Crystal, Space group, Case, Theory, Rate at which polar phonons scatter electrons in the pure crystal at 600 K [per ps], Seebeck coefficient with 10¹⁹ electrons per cm³ at 600 K by AMSET [μV/K]
stannous telluride, Pnma, "temperature: 600, bands: hse06, carriers: electrons, doping: 19", "AMSET without the carriers' screening of phonons (r2SCAN's bands fitted to HSE06's, with spin-orbit coupling)", 58.8, -285
AsSe2, P21, "temperature: 600, bands: hse06, carriers: electrons, doping: 19", "AMSET without the carriers' screening of phonons (r2SCAN's bands fitted to HSE06's, with spin-orbit coupling)", 110.3, -366